Calculated properties

[TASK] LiC2HO2 (P-1), As substituting for O (site 2 of 2), 1 in 16: net spin magnetization integrated over the cell = 0.999 μB, maximum site-projected spin moment = 0.497 μB
[PBEsol+SOC] Cu2Sr5O8 (#139), neutral Cu self-interstitial, 45-atom supercell (remark: doubtful): net spin magnetization integrated over the cell = 0.207 μB, maximum site-projected spin moment = 0.062 μB, largest magnitude of the atomic orbital moment μ_L = 0.015 μB
[LDA] Bi3Te2S (P-3m1), Cl substituting for Te (6-fold site), 1 in 12 (remark: doubtful): net spin magnetization integrated over the cell = 0.002 μB, maximum site-projected spin moment = 0.000 μB
[SOGGA] Bi2Al4O9 (Pbam), Zr substituting for Bi, 1 in 4: net spin magnetization integrated over the cell = 0.912 μB, maximum site-projected spin moment = 0.301 μB
[PBEsol] InZnMoF6 (#149), neutral vacancy on the F sublattice, 27-atom supercell (remark: doubtful): net spin magnetization integrated over the cell = 10 μB
[PBEsol] SiC2N4 (Pn-3m), Au substituting for Si, 1 in 8: net spin magnetization integrated over the cell = 3 μB, maximum site-projected spin moment = 0.710 μB
[PBEsol] Ir4Cu3O12 (Im-3), Mn substituting for Ir, 1 in 8 (remark: doubtful): net spin magnetization integrated over the cell = 5.21 μB
[LDA] SnCoLi2S4 (#7), Zn dopant on a Li site (site 2 of 2), substitution level 1/8: net spin magnetization integrated over the cell = 11 μB, maximum site-projected spin moment = 2.164 μB